According to r2SCAN, La3In2Si (P-3m1) has a calculated band gap of 0.0 eV.
At the HSE06 level, MgZrO₃ (R3̄c, #167) shows a calculated band gap of 5.7 eV.
According to r2SCAN, MgZnTe2 (P-4m2) has a calculated band gap of 2.1 eV.
At the HSE06 level, Hf3VAl2C2 (P3m1) shows a calculated band gap of 0.0 eV.
According to r²SCAN+SOC, W₂AlC (Cm, #8) has a calculated band gap of 0.0 eV.
According to HSE06, BaCuAlSi₂ (I4̄m2, #119) (under uniaxial strain of +1.6% in the [001] direction) has a calculated band gap of 0.0 eV.
According to MS-B86bl, Ta₄InC₂P (P6̄m2, #187) has a calculated band gap of 0.0 eV.
In the lab, Zr2Al (phase not stated) shows a band gap of 0 eV (metallic, no gap). According to HSE06, Zr₂Al (I4/mcm, #140) has a calculated band gap of 0.0 eV.
According to TPSSh, KAg₂InCl₆ (R3̄, #148) has a calculated band gap of 3.5 eV.
At the LDA level, ScSbFe₂O₆ (R3, #146) (remark: not the ground state) shows a calculated band gap of 0.0 eV.
According to HSE06, CoCuAl₂ (Fm3̄m, #225) (at the lattice parameters of IrCuAl₂) has a calculated band gap of 0.0 eV.
According to LAK, Pd₃CuSn₂ (P4/mmm, #123) has a calculated band gap of 0.0 eV.
At the r²SCAN+SOC level, Ti₃TaAl₂N₂ (P3m1, #156) shows a calculated band gap of 0.0 eV.
At the HSE06 level, GdFe₂Si₂ (I4/mmm, #139) (remark: doubtful) shows a calculated band gap of 0.0 eV.
At the HSE06 level, Al₅P₃BiSb (R3m, #160) shows a calculated band gap of 0.3 eV.
According to HSE06, MgCd₃S₃Se (Cm, #8) has a calculated band gap of 2.2 eV.
According to HISS, Al₂Ga₂P₂AsSb (Pmm2, #25) has a calculated band gap of 1.5 eV.
At the HSE06 level, MgAgI3 (R-3) shows a calculated band gap of 3.8 eV.
At the DD-r²SCANH level, ZnWO4 (P2/c) (+2.4% uniaxial strain along [001]) shows a calculated band gap of 5.0 eV.
According to HSE06, Be₂Zn₃CdSe₂Te₄ (C2, #5) (under uniaxial strain of -1% in the [100] direction) has a calculated band gap of 2.1 eV.
According to PBEsol, Sr₂Ag₆Al₃Ga (P6̄m2, #187) has a calculated band gap of 0.0 eV.
According to HSE06, Ge₂S₃Se (Pm, #6) (+2% (100) biaxial strain, out-of-plane dimension fixed) has a calculated band gap of 0.9 eV.
According to HSE03, Ni₆In₅Sn (R32, #155) has a calculated band gap of 0.0 eV.
According to LDA, WMo₂AlC₂ (P6₃/mmc, #194) has a calculated band gap of 0.0 eV.
Measurements on Mg0.5Zn0.5O (alloy) find a band gap of 4.5 eV (film, metastable solid solution). According to WC, MgZnO2 (P-4m2) (-3% biaxial strain in the (001) plane) has a calculated band gap of 1.6 eV.
At the TPSSh level, V2S5 (P21/m) (+1% biaxial strain in the (001) plane) shows a calculated band gap of 0.4 eV.
According to GW (G₀W₀@r²SCAN), Y₂ScCu₃O₆ (C2/m, #12) has a calculated band gap of 3.5 eV.
According to HSE06, LuScAu₂O₆ (P2/m, #10) has a calculated band gap of 1.7 eV.
Experimentally, unstrained SrGa2O4 (phase not stated) has an optical gap of 4.7 eV (optical absorption). At the HSE06 level, SrGa₂O₄ (Pnma, #62) (at the lattice parameters of SrAl₂O₄) shows a calculated band gap of 5.6 eV.
According to PBEsol, Sc₂TeSe₃ (P1, #1) ((010) biaxial strain, ε = -1.5%) has a calculated band gap of 0.0 eV.
At the PBE0 level, BeZn₂SeTe₂ (P6₃mc, #186) (at the lattice parameters of BeZn₂STe₂) shows a calculated band gap of 2.6 eV.
According to HSE06, Mg₃Zn₃S₄Te₂ (P3m1, #156) has a calculated band gap of 1.1 eV.